compound & space group & case & functional & result \\
\hline
BaSrBiF7 & P212121 & no spin & r2SCAN & D$_{calc}$ 5.89 g/cm3; E$_{coh}$ per atom 4.81 eV per atom \\
TaBa$_2$O$_5$ & P$\bar{1}$ & - & r2SCAN & D$_{calc}$ 7.20 g/cm3; energy relative to competing phases 38 meV per atom; E$_{coh}$ per atom 6.30 eV per atom \\
Mn$_2$CoO$_5$ & Cc & - & r2SCAN+U & D$_{calc}$ 5.49 g/cm3 \\
AlV$_9$Ti$_6$ & Pm$\bar{3}$m & - & r2SCAN & D$_{calc}$ 5.09 g/cm3; energy relative to competing phases 9 meV per atom; E$_{coh}$ per atom 4.74 eV per atom; electronic DOS g(E$_F$) 0.48 per eV per atom \\